Calculations on Ir3Mn (P6_3/mmc, #194) with r2SCAN+DMFT at 600 K with a fixed double counting yield a magnetic-ion share of the DMFT DOS at the gap edge where that share is smaller (0 if gapless or if a wide band sets the gap) of 0.00 %.